Simulation summary

[r²SCAN on r²SCAN+rVV10 geometries] amorphous Si3N4 with areal densities of 4.3 × 10¹⁴ NH2/cm² and 4.3 × 10¹⁴ NH/cm², surface Si atom (bonded to 4 N; 3.6 Å below the adsorbate-free surface's top heavy atom) beside reacted MeSO3H (split into CH3O3S (on Si) and H (on N)), surface concentration Γ = 0.86 nm⁻² (remark: one small patch, and a learned potential made the glass; the surface is metastable, as it has a lower form; other products may be lower): Q_Bader of Si (ground state) = 3.06 e, Si Bader charge (core-hole state, incl. hole charge) = 2.97 e
[GGA-PBEsol] cubic InP (space group F-43m), under uniaxial tension along [111], all other stress components relaxed: true axial stress σt under 15% tensile strain = 12.3 GPa, true axial stress σt under 17.5% tensile strain = 12.5 GPa, true axial stress σt under 18.8% tensile strain = 12.3 GPa, true axial stress σt under 20% tensile strain = 11.9 GPa
[transition-state theory on ωB97M-V//r²SCAN+rVV10] amorphous HfO2 with 6.7 OH/nm², reaction C6H15OSi* + H* → C6H16OSi at a full inhibitor layer of butyl(dimethylamino)dimethylsilane (bound by SiMe2(nBu)(NMe2) + H* → SiC6H15* + C2H7N; 2.5 per nm²), 1.19 nm² supercell (remark: r2SCAN+rVV10 missed its lab check on layers' densities and losses; crowded by its periodic images; one patch of a glass that a learned potential made; other bonds change too; the loss may only thin the layer): log10 of the net rate per site in s⁻¹ at 150 °C, for this reaction in the absence of competing ones = -0.5, log10 of the net rate per site in s⁻¹ at 250 °C, for this reaction in the absence of competing ones = 3.6, log10 of the net rate per site in s⁻¹ at 350 °C, for this reaction in the absence of competing ones = 6.3, log10 of the net rate per site in s⁻¹ at 450 °C, for this reaction in the absence of competing ones = 8.3
[DD-PBE0] F on O's site in amorphous InGaZnO4, at an O site originally bonded to Ga at 1.92 Å, Zn at 1.94 Å, Zn at 1.99 Å, Zn at 2.06 Å, Fermi level at the conduction band minimum, against ½F2 and ½O2 (remark: a learned potential made the glass; not checked against measurements; one site in one model): formation energy in charge state +1 = 0.07 eV, formation energy in charge state -1 = 0.84 eV